Computed values

HSE gives the Pt_Si defect in diamond cubic silicon (Fd-3m, No. 227) (charge +1, spin 1/2, about C3v symmetry, nucleus: Si with 4 Si at 2.35 to 2.36 Å, 3.8 Å from the atom with the most spin, mean of 3 alike) (remark: the isotropic part lacks core polarization) an isotropic ²⁹Si hyperfine coupling a of -16.4 MHz and an axial ²⁹Si hyperfine coupling b (A∥ = a + 2b) of -4.05 MHz.